Computed values

formula & space group & system & theory & remark & result \\
\hline
BeCd$_2$SeTe$_2$(010) surface & Imm2 & film 8.5 angstroms in thickness & HSE06 & - & theoretical lowest direct bandgap 2.011 eV \\
LaTl$_5$S$_4$ (lanthanum thallium sulfide) & C2/m & (100) slab, film 16.6 angstroms in thickness & HISS & - & theoretical lowest direct bandgap 1.970 eV \\
YMnGe (yttrium manganese germanide) & Pnma & neutral v$_{\mathrm{Ge}}$ center, supercell size: 24 atoms & r²SCAN+rVV10 & - & density of states N(E) averaged over approximately E$_F$ ± 0.4 eV 0.672 states/eV per atom; degree of spin polarisation around E$_F$ -0.47 %; net spin magnetisation per cell 0.105 Bohr magnetons; maximum local spin moment 4.058 Bohr magnetons \\
Co3AuN & Pm-3m & - & HSE06 & doubtful: the cells may be in different spin or electronic states, so their differences needn't come from the stated change & maximum local spin moment 1.931 Bohr magnetons \\
VPd$_2$NiGe$_2$ (vanadium palladium nickel germanide) & P$\bar{4}$m2 & (001) slab, film 6.6 angstroms in thickness & HSE06 & doubtful: it includes the strain energy of another functional's geometry & γ$_{surf}$ 0.80 J/m2 \\
GdVO$_3$ (gadolinium vanadium oxide) & Pnma & (100) slab, film 5.6 angstroms in thickness & r2SCAN & not the ground state & electron affinity 2.90 eV \\
TlInTiF6 & Cm & - & PBEsol & - & enthalpy of formation -2.69 eV atom⁻¹ \\
MoW$_3$Os$_2$Te$_8$ (molybdenum tungsten osmium telluride) & P1 & - & HSE06 & - & hole conductivity effective mass (directional harmonic mean) 0.470 m₀; E$_{mix}$ (ref. Mo$_2$OsTe$_4$ and W$_2$OsTe$_4$, both P$\bar{1}$) -1.913 meV per atom \\
Au3Cu & Pm-3m & Hg substituting for Au, 16.7% Hg & r²SCAN+SOC & - & density of states N(E) averaged over approximately E$_F$ ± 0.4 eV 0.288 states/eV per atom \\
Ga(110) surface & Cmcm & film 13.1 angstroms in thickness & PBEsol & - & mean NN distance 2.697 Å; film thickness measured between the outermost atomic centers 10.05 Å; shortest interatomic distance 2.697 Å \\
intermetallic TiMoAl$_2$(010) surface & Imm2 & film 10.5 angstroms in thickness & r²SCAN+D3(BJ)-ATM & - & theoretical E$_{gap}$ 0.00 eV \\
AlBr$_2$Cl$_4$Ti & P$\bar{1}$ & - & r2SCAN & - & ρ 3.376 g/cm^3; mean NN distance 2.399 Å; cell length a 6.050 Å; b-axis lattice constant 6.241 Å; c 6.609 Å; mean nearest-neighbour (NN) distance of bromine for a coordination number of 2 2.531 Å \\
Cu$_2$ZnGaTe$_4$ (copper zinc gallium telluride) & I$\bar{4}$2m & Co$_{\mathrm{Cu}}$ center, 1-in-8 replacement & r2SCAN & - & cell length a 5.969 Å; c 12.15 Å; mean distance between the dopant and its 4 nearest neighbours 2.577 Å; atomic volume change ΔΩ/Ω$_0$ 0.388 % \\
Ge$_4$SnTe$_5$(010) surface & Cm & film 8.4 angstroms in thickness & r²SCAN+rVV10 & doubtful: it includes the strain energy of another functional's geometry & γ$_{surf}$ 0.37 J/m2 \\
Hf$_3$S$_4$Se$_2$ & P31m & freestanding sheet, 1 monolayer & r²SCAN+D3(BJ) & - & ionization potential (IP) 6.32 eV \\
VMoSi (vanadium molybdenum silicide) & - & (10$\bar{1}$0)-oriented film, thickness ≈ 12 Å, indices referred to the ordered cell & HSE06 & - & density of states N(E) averaged over approximately E$_F$ ± 0.2 eV 0.495 states/eV per atom \\